Br6CsI (No. 2), P-1 symmetry prior to optimization by GGA-PBEsol -> calculated band gap 1.60 eV
intermetallic IrIn2 (No. 70), -1.5% axial strain in the [100] direction by MACE-MPA-0 (machine-learned potential) -> E_strain 1.901 meV/atom, σ (uniaxial, tension positive) -2.016 GPa
hafnium tantalum vanadium oxide HfTaV2O8 (No. 12) by GGA-PBEsol -> net magnetization 0.25 μB per atom
yttrium titanium germanide YTi2Ge4 (No. 71) by PET-OMAD-S (machine-learned potential) -> formation enthalpy -0.59 eV/atom